- calcium nickel nitride (P4/mmm), [001] axis strained uniaxially by +0.8%: PBEsol+DMFT largest lasting moment of a d shell in the paramagnet 0.182 μB, largest instantaneous moment of a d shell 1.027 μB, mass enhancement of the quasiparticles 1.528
- antimony pentachloride (P2₁/c), at p = 2 GPa: r2SCAN+D3(BJ) lattice constant a 9.243 Å, lattice constant b 11.33 Å, lattice constant c 11.77 Å, density 3.397 g/cm³, mean distance to the nearest neighbour 2.358 Å, shortest distance from Cl to its first shell of neighbours 2.308 Å